DFT results

The (100) surface of Gd2Te3 [Pnma] (17.9 Å film) was studied in HSE06, where its largest single-site spin moment (m_max) equals 7.087 Bohr magnetons.

A neutral Cu vacancy defect in Al2CuHf [P4/mmm] (32-atom cell, from the pure elements) was studied in r²SCAN, where its formation energy equals 1.81 eV.

A 2D form of Cr2NbSe6 [C2/m] (1 layer) was studied in HSE06, where its D(E) averaged from about 0.2 eV below to about 0.2 eV above EF equals 0.194 states/eV per atom, its spin polarization ratio near the Fermi energy equals 31.05 % and its largest single-site spin moment (m_max) equals 3.022 Bohr magnetons.

Within r²SCAN, ZnCaGe [P-6m2] is found to have a D(E) averaged from about 0.4 eV below to about 0.4 eV above EF of 0.223 states/eV per atom.

Zn3AuMg2 [R-3m] was studied in r²SCAN, where its unit-cell parameter a equals 5.137 Å and its cell length c equals 13.04 Å.

The (1 1 0) surface of SnMgSr2 [Fm-3m] (14.2 Å film) was studied in r2SCAN+D3(BJ)-ATM, where its E_surf equals 0.63 J/m².

Within vdW-DF2, RhRu5 [Cm] is found to have a D(E) averaged from about 0.2 eV below to about 0.2 eV above EF of 0.893 states/eV per atom.

Pt at the Ge position in L12 Fe3Ge (1 in 8) was studied in HSE06, where its D(E) averaged from about 0.4 eV below to about 0.4 eV above EF equals 0.371 states/eV per atom, its spin polarization ratio near the Fermi energy equals -30.33 %, its net spin magnetic moment per cell equals 66.15 Bohr magnetons and its largest single-site spin moment (m_max) equals 2.957 Bohr magnetons.

Within mBEEF, SnAuPd2Cu4 [Amm2] is found to have a D(E) averaged from about 0.4 eV below to about 0.4 eV above EF of 0.330 states/eV per atom.

The (1 1 0) surface of AlCuRh2 [Fm-3m] (10.4 Å film) was studied in WC, where its work function Φ equals 4.96 eV.

Within BLYP, the (1 0 0) surface of Sn2GaZr5 [I4/mcm] (11.1 Å film) is found to have a work function Φ of 3.34 eV.

A neutral Na vacancy (next to 6 Se) in NaZnSeH [R-3m] (32-atom cell, from the pure elements) was studied in r²SCAN, where its formation energy equals 3.06 eV.

Within r²SCAN, a neutral Ag vacancy in AuAg4In7 [Amm2] (24-atom cell) is found to have an average outward displacement of the defect's nearest neighbors of -0.082 Å and a max. displacement of host atoms of 0.239 Å.

Cd at the Sn position (site 1 of 2) in Sn3AgPd12 [P4/mmm] (1 in 6) was studied in HSE06, where its substitution energy equals 1.06 eV.

Within MACE-MPA-0 (machine-learned potential), Nb3TaVN5 [Cm] is found to have a VRH shear modulus G of 148.8 GPa, an isotropic Young's modulus in the Voigt–Reuss–Hill (VRH) scheme of 392.5 GPa, a maximum zone-centre vibrational frequency of the computational cell of 557.9 cm⁻¹, a formation energy referenced to the Cm phases of Nb3V2N5 and Nb3Ta2N5 of 7.954 meV/atom, a Poisson's ratio (Voigt–Reuss–Hill average) of 0.319 and a longitudinal wave speed cL in a polycrystal of 7.832 km s⁻¹.

Within r²SCAN, Sc3GeS2 [P-3m1] is found to have a D(E) averaged from about 0.4 eV below to about 0.4 eV above EF of 0.389 states/eV per atom.